formula; symmetry; functional; remark; energy of mixing from HfTiO4 and ZrTiO4 in the P2/c structure [meV/atom]
monoclinic HfZrTi2O8; P2, monoclinic; PBE0; doubtful: it includes the strain energy of another functional's geometry; 0.184